DFT results

tetragonal Au15AgIn4 in P4/mmm
functional: DFT-PBEsol
lattice constant a: 4.157 Å
lattice constant c: 20.49 Å

hexagonal CaLaPt2Ni6B2 in P6/mmm
functional: DFT-r2SCAN
lattice constant a: 5.153 Å
lattice constant c: 7.027 Å

Ga6N2PAs3 in P1, S substituting for N (site 2 of 2), 1 in 4
functional: DFT-r2SCAN
lattice constant a: 3.826 Å
lattice constant b: 6.511 Å
lattice constant c: 9.887 Å
mean distance from the doped site to its 4 nearest neighbours: 2.436 Å
change in volume per atom: 5.572 %

monoclinic Ca2Sb2O2Se3 in C2/m
functional: DFT-r2SCAN
lattice constant a: 12.98 Å
lattice constant b: 3.927 Å
lattice constant c: 9.209 Å
density: 4.954 g/cm³
mean distance to the nearest neighbour: 2.346 Å
β of the conventional cell: 122.2 °

β-MoSi2, O(Si) center, substituted fraction x = 1/18
functional: DFT-r2SCAN
lattice constant a: 4.634 Å
lattice constant c: 6.508 Å
mean distance from the doped site to its 10 nearest neighbours: 2.596 Å
change in volume per atom: 0.364 %

tetragonal MnCoNi2 in P4/mmm, Ti(Mn) center, substituted fraction x = 1/8
functional: DFT-r2SCAN
remark: doubtful
lattice constant a: 3.613 Å
lattice constant c: 3.500 Å
mean distance from the doped site to its 12 nearest neighbours: 2.536 Å
change in volume per atom: 0.140 %

tetragonal Ta2VC2Si in I4mm
functional: DFT-r2SCAN
lattice constant a: 2.997 Å
lattice constant c: 17.38 Å

monoclinic YHf5N6 in C2/m
functional: DFT-r2SCAN
lattice constant a: 5.604 Å
lattice constant b: 9.701 Å
lattice constant c: 5.613 Å

WO3 in P4/nmm, V substituting for W, 1 in 8
functional: DFT-r2SCAN
lattice constant a: 5.307 Å
lattice constant c: 3.928 Å
mean distance from the doped site to its 5 nearest neighbours: 1.833 Å
change in volume per atom: -0.793 %

trigonal TaSi2 in P3_112, W(Ta) center, substituted fraction x = 1/9
functional: DFT-r2SCAN
lattice constant a: 4.763 Å
lattice constant c: 6.547 Å
mean distance from the doped site to its 10 nearest neighbours: 2.674 Å
change in volume per atom: -0.857 %

orthorhombic MoNiSi in Pnma
functional: DFT-r2SCAN
lattice constant a: 6.008 Å
lattice constant b: 3.583 Å
lattice constant c: 6.996 Å
density: 8.058 g/cm³
mean distance to the nearest neighbour: 2.362 Å
shortest distance between two atoms: 2.264 Å

CoNiB in Fdd2, Ga substituting for Co, 1 in 8
functional: DFT-r2SCAN
lattice constant a: 7.839 Å
lattice constant b: 9.359 Å
lattice constant c: 6.135 Å
mean distance from the doped site to its 4 nearest neighbours: 2.185 Å
change in volume per atom: 2.251 %